DFT results

β-Si3N4(0001) with 6.0 NH2 and 6.0 NH per nm², Si atom (in Cl4Si2; bonded to Cl and Si, and to N of the surface) of the adsorbed product of the step N-Si(SiCl3)Cl2* + H → N-Si(SiCl3)Cl* + HCl (earlier: Si2Cl6 binds at N-H and loses Cl as HCl; SiCl3 = trichlorosilyl), coverage 0.67 per nm² by r2SCAN+rVV10 (remark: the product may have lower forms) => bond length Si-Cl 2.09 Å, bond length Si-Si 2.36 Å, bond length Si-N (to the surface) 1.69 Å, height above the adsorbate-free surface's top heavy atom 1.5 Å